Computed values

Compound  Space group  Functional  ρλ along the most favorable axis [×10⁻¹⁶ Ω m²]
Sc₂Mn₃Ir  #12  DFT (r2SCAN)  10.8